First-principles data

In2TeSe (Cm), +1% uniaxial strain along [010]; r²SCAN+D3(BJ); strain energy per atom: 0.407 meV/atom; uniaxial stress σ (positive in tension): 0.437 GPa
Ga3Al3Sb4As2 (P3m1); WC; calculated Eg (direct): 0.233 eV
Au3PSSe3 (Cm); r2SCAN; ΔHf: 0.01 eV atom⁻¹
GeSSe (P3m1), using the HfSSe cell parameters; rVV10 (remark: without LO-TO splitting); highest optical phonon frequency at Γ: 318 cm⁻¹
Ba4Zn2Sb3P (Cm); PBEsol; V/N: 32.8 Å^3/atom
ordered Ta0.6Nb0.4 (R-3m), using the Ta3Mo2 cell parameters; OFR2; electronic density of states near the Fermi level (within about 0.2 eV): 1.252 states/eV per atom
Au3CuAg2 (C2/m), +1.5% [010] uniaxial strain; r2SCAN (remark: without LO-TO splitting); highest optical phonon frequency at Γ: 169 cm⁻¹
Cs3TaSeTe3 (R3m); r2SCAN; lowest zone-center optical phonon frequency (negative if imaginary): 28.04 cm⁻¹; average electronic part of the relative permittivity: 3.984; direction-averaged n(0): 1.996